Simulation summary

DFT-LDA run on hexagonal yttrium disilicide(21-30) surface finished: WF = 4.23 eV [measured: YSi2 (phase not stated): work function = 3 eV]
r2SCAN+rVV10 run on Mg34HgZnSe36 (space group P-3m1) finished: calculated energy gap = 1.90 eV
HSE run on In8Ga7Al16IrO48 (space group P1) finished: E_f = -2.33 eV atom⁻¹
r²SCAN run on MgVO2 (space group P2/c) finished: site magnetic moment (max.) = 2.06 μ_B, magnetisation μ0M = 0.00 T, lowest energy among non-FM spin configurations, referenced to FM = -404 meV per magnetic atom
HSE run on BaMn15S16 (space group R-3m) finished: crystallographic density Dx = 4.13 g/cc, energy relative to competing phases = 96 meV per atom
r²SCAN run on TaNbSi4 (space group P6422) finished: modulus of rigidity (G) = 155 GPa, Young modulus = 366 GPa
r²SCAN run on W3AlSi (space group P4/nmm) finished: E_f = -0.10 eV atom⁻¹
r²SCAN run on Ag14As (space group C2/m) finished: E_f = 0.03 eV atom⁻¹